Simulation summary

According to SevenNet-0+D3(BJ) (machine-learned potential), KScTe₂ [R-3m] has an elastic constant C44 of 16.69 GPa, a Poisson's ratio (Hill average) of 0.319, a longitudinal speed of sound in a polycrystal of 3.405 km/s, a transverse speed of sound in a polycrystal of 1.756 km/s and an elastic Debye temperature of 185.9 K.
At the evGW0@PBEsol level, Li₂SrS₂ [P-3m1] shows a calculated smallest direct gap of 5.525 eV.
According to PBEsol, CaPb₄S₅ [Immm] has a bulk modulus of 60 GPa.
According to optB86b-vdW, ZnAl₂B₆ [P6/mmm] has an energy of formation of 0.04 eV per atom.
At the PBEsol level, BaAgAuF6 [C2] (remark: doubtful) shows a mean electron mass of 2.14 electron masses.
According to HSE06, HgO [Pm-3n] (on the lattice of CdO) (remark: doubtful: the k-mesh, or the interpolation on it, may be too coarse) has a calculated band gap of 0.16 eV. Experimentally, unstrained HgO (montroydite, Pnma) has a band gap of 1.9 eV.
At the r2SCAN level, HgCdSn2Sb4 [I-4] (remark: without LO-TO splitting) shows a top optical phonon of 178 cm⁻¹.
According to PBEsol, MgLa₂Al [Fm-3m] has a density of states within about 0.2 eV of the Fermi level of 0.820 states/eV per atom, a mean Fermi velocity of 2.917 10⁵ m/s, a Drude plasma energy (mean over directions) of 2.655 eV and a resistivity times mean free path, ρλ (mean over directions) of 21.86 10⁻¹⁶ Ω m².
At the MACE-MPA-0 (machine-learned potential) level, Co₂Ni₂AsP [Imma] shows an energy of formation of -0.36 eV per atom.
At the r2SCAN level, K₄Li₄SeSTe₂ [I4mm] (remark: doubtful) shows a hole mass (harmonic mean over directions) of 0.983 m_e.
At the PBEsol level, Mg₃V₂O₈ [Cmce] (+1% (001) biaxial strain, out-of-plane dimension fixed) shows a static permittivity of 9.9. In experiments on unstrained Mg3V2O8 (orthorhombic, Cmce), the static permittivity is 9.1 (ceramic, at microwave frequency).
At the GW (G0W0@r²SCAN) level, MgZn₃S₂Te₂ [C2] (under uniaxial strain of +0.8% in the [100] direction) shows a calculated smallest direct gap of 2.976 eV.
According to PBEsol, WNi₃Pd [Cm] has a volume of 12.2 Å³ per atom.
According to PBEsol, KIBr₂ [P6₃/mmc] has a volume of 48.1 Å³ per atom.
According to AM05, AuAg₄Sn [C2/m] has an energy of formation of -0.05 eV per atom.
According to HSE06, TaWSe₂Te₂ [P-6m2] has a density of states within about 0.2 eV of the Fermi level of 0.477 states/eV per atom.